Crystal; Space group; System; Method; Remark; Result
ZnCdCu4O6; Pmm2; -; DFT-PBEsol; without LO-TO splitting; highest zone-center phonon 553 cm-1
CSbO3; R-3m; -; optPBE-vdW; -; highest zone-centre vibration of the computed cell 1430 cm⁻¹
InAl2S3; C2/m; -; PET-OMat-S+D3(BJ) (machine-learned potential); -; volume 23 Å³/atom
HgBeZn2S4; R3m; -; DFT-PBEsol; doubtful: two programs disagree under PBEsol; "mean lattice thermal conductivity at 300 K 2.391 W/(m K); lattice thermal conductivity across the c axis at 300 K 3.272 W/(m K); lattice thermal conductivity along the c axis at 300 K 0.630 W/(m K); mean lattice thermal conductivity at 300 K with a single isotope of each element 2.478 W/(m K)"
VO3; R-3m; -; DFT (r2SCAN); -; volume 12 Å³/atom
Ru4RhAl5; P4/m; -; DFT (r2SCAN); -; volume 13 Å³/atom
Au3CuAg2; C2/m; +3% [010] uniaxial strain; DFT (r2SCAN); -; "longest distance from Au to its first shell of neighbours 2.904 Å; mean transverse strain -1.292 %"
Mg6Hf2ZrIn3; C2/m; at a pressure of 8 GPa; hybrid DFT (HSE06); -; calculated band gap 0.0 eV